Computed values

transition-state theory on ωB97M-V//r2SCAN+rVV10 run on amorphous Si₃N₄ with F and NH surface densities of 4.3 and 4.3 nm⁻², respectively, HfCl4 adsorbed, 1.16 nm² surface unit cell, gas-phase pressure of 10 Pa (remark: not checked against measurements; one patch of a glass that a learned potential made; the slab has a lower form) finished: log10 of the equilibrium site occupancy (fraction of sites) by the intact molecule at 250 °C, neglecting reactions = -3.4
transition-state theory on ωB97M-V//r2SCAN+rVV10 run on amorphous SiO₂ with 4.1 OH per 100 Å² of surface, tricarbonyl(1,3-cyclohexadiene)ruthenium adsorbed on a full inhibitor layer of acetic acid (bound by AcOH + OH* → C2H3O2* + H2O; 3.4 per nm²), 1.45 nm² surface unit cell, gas-phase pressure of 10 Pa (remark: not checked against measurements; one patch of a glass that a learned potential made; the slab has a lower form; with estimated vibrations) finished: log10 of the equilibrium site occupancy (fraction of sites) by the intact molecule at 250 °C, neglecting reactions = -7.3
transition-state theory on optB88-vdW//r2SCAN+rVV10 run on amorphous Al2O3 with 7.2 OH per nm², isopropoxodimethylaluminium adsorbed, 1.11 nm² cell, gas at 10 Pa (remark: not checked against measurements; includes a surface proton's move; one patch of a glass that a learned potential made; the slab has a lower form) finished: log10 of the equilibrium site occupancy (fraction of sites) by the intact molecule at 250 °C, neglecting reactions = 0.0
transition-state theory on r2SCAN+rVV10 run on W (110), bare, MoO2Cl2 adsorbed, 1.13 nm² surface unit cell, gas-phase pressure of 10 Pa (remark: the adsorbed molecule has a nearly broken bond) finished: log10 of the equilibrium site occupancy (fraction of sites) by the intact molecule at 250 °C, neglecting reactions = 0.0
transition-state theory on optB88-vdW//r2SCAN+rVV10 run on amorphous HfO2 with 6.7 OH per nm², TiCl4 adsorbed, 1.19 nm² cell, gas at 10 Pa (remark: not checked against measurements; includes a surface proton's move; one patch of a glass that a learned potential made; the adsorbed molecule has a nearly broken bond) finished: log10 of the equilibrium site occupancy (fraction of sites) by the intact molecule at 250 °C, neglecting reactions = 0.0
transition-state theory on rev-vdW-DF2//r2SCAN+rVV10 run on Ru (0001), bare, bis(ethylbenzene)molybdenum adsorbed, 1.01 nm² surface unit cell, gas-phase pressure of 10 Pa (remark: this method missed its lab check on desorption; a structure isn't fully relaxed; crowded by its periodic images; the adsorbed molecule has a nearly broken bond) finished: log10 of the equilibrium site occupancy (fraction of sites) by the intact molecule at 250 °C, neglecting reactions = 0.0
transition-state theory on optB88-vdW//r2SCAN+rVV10 run on clean TiN(100), bis(ethylcyclopentadienyl)ruthenium adsorbed on a full inhibitor layer of ethanol (bound by EtOH → C2H5O* + ½ H2; 6.7 per nm²), 1.78 nm² surface unit cell, gas-phase pressure of 10 Pa (remark: not checked against measurements; with estimated vibrations) finished: log10 of the equilibrium site occupancy (fraction of sites) by the intact molecule at 250 °C, neglecting reactions = -7.3
transition-state theory on optB88-vdW//r2SCAN+rVV10 run on Mo (110), bare, MoO2Cl2 adsorbed on a full inhibitor layer of trimethylamine (bound by NMe3 → C3H8N* + ½ H2; 3.3 per nm²), 1.54 nm² surface unit cell, gas-phase pressure of 10 Pa (remark: not checked against measurements; with estimated vibrations) finished: log10 of the equilibrium site occupancy (fraction of sites) by the intact molecule at 400 °C, neglecting reactions = 0.0
transition-state theory on r2SCAN+rVV10 run on bare Cu(111), MoO2Cl2 adsorbed on a full inhibitor layer of pyridine (bound by pyridine → C5H4N* + ½ H2; 4.7 per nm²), 1.48 nm² cell, gas at 10 Pa (remark: not checked against measurements; the adsorbed precursor is ionized, so this holds only at about one per cell; with estimated vibrations) finished: log10 of the equilibrium site occupancy (fraction of sites) by the intact molecule at 400 °C, neglecting reactions = -4.1